Calculations on Bi2PdLa5 (Pnma) with r2SCAN+rVV10 yield a main component Vzz of the EFG tensor at Pd of 7.60 ×10²¹ V/m², an asymmetry parameter of the electric field gradient at Pd of 0.81, a magnitude of e²qQ/h at the Pd site of 121 MHz, a maximum palladium nuclear quadrupole resonance (NQR) frequency of 33.1 MHz, a main component Vzz of the EFG tensor at Bi of -14.3 ×10²¹ V/m² and an asymmetry parameter of the electric field gradient at Bi of 0.22.

With r²SCAN, we obtain for RuKIO6 (P312) a mean Bader basin volume V_Bader of K of 20.8 Å³, a mean Bader basin volume V_Bader of Ru of 11.0 Å³, a mean Bader basin volume V_Bader of I of 9.3 Å³ and a mean Bader basin volume V_Bader of O of 15.7 Å³.

Calculations on Cr2BiRbO8 (Pnna) with r²SCAN yield an electron effective mass m* of 1.80 m_e.

Calculations on Sn5Ga2In5 (C2/m) with r²SCAN yield a hyperbolic window width of 0.00 eV and a ⟨ε2^inter⟩ (800–2500 nm) of 89.

Calculations on Cs2CaH2F2 (I4/mmm) with r²SCAN yield a splitting of the top two valence bands of 0.45 eV.

With r²SCAN, we obtain for AuPd2Mg8 (C2/m) a plasma energy of 6.19 eV, an rms Fermi velocity ⟨v_F²⟩^(1/2) of 9.05 ×10⁵ m/s, a ρ0 × λ of 12.3 ×10⁻¹⁶ Ω m², a lowest Drude plasma frequency of 5.47 eV, a maximum plasma frequency of 6.70 eV and a product of resistivity and electron mean free path along the most favourable axis of 10.8 ×10⁻¹⁶ Ω m².

With r2SCAN+rVV10, we obtain for Sr2IrC (Immm) a plasma energy of 4.28 eV, an rms Fermi velocity ⟨v_F²⟩^(1/2) of 6.31 ×10⁵ m/s, a ρ0 × λ of 17.8 ×10⁻¹⁶ Ω m², a lowest Drude plasma frequency of 2.12 eV, a maximum plasma frequency of 6.70 eV and a product of resistivity and electron mean free path along the most favourable axis of 7.62 ×10⁻¹⁶ Ω m².

With r²SCAN, we obtain for Pt2FeHf (I4/mmm) an electron occupation of the 5d subshell per hafnium atom of 3.1, a mean energy of the filled hafnium 5d states measured from the Fermi level of -3.30 eV, an electron occupation of the 3d subshell per iron atom of 6.6, a mean energy of the filled iron 3d states measured from the Fermi level of -2.91 eV, an electron occupation of the 5d subshell per platinum atom of 8.9 and a mean energy of the filled platinum 5d states measured from the Fermi level of -4.02 eV.